Simulation summary

According to r2SCAN+SOC, Rh2PtCu3 in Amm2 (+4.5% shear strain between [100] and [010]) has a density of states within about 0.2 eV of the Fermi level of 1.068 states/eV per atom, an energy relative to the unstrained cell of 8.123 meV/atom and a shear stress of 4.506 GPa.
At the HSE06 hybrid DFT level, BaScAgS2Se in Cmcm (pressurized to 3 GPa) shows a calculated smallest direct gap of 2.082 eV.
At the r2SCAN+rVV10 level, L12 VPd3 ((111) biaxial strain, ε∥ = +2.4%, ε⊥ = 0) (remark: not the ground state) shows a density of states within about 0.2 eV of the Fermi level of 1.278 states/eV per atom, a mean Fermi velocity of 2.384 10⁵ m/s, a spin polarisation near the Fermi level of 75.75 % and a largest spin moment on one atom of 1.801 μB.
According to DFT (PBEsol), intermetallic Ta3Sc2Zn in P4/mmm has a formation energy of 0.2 eV per atom.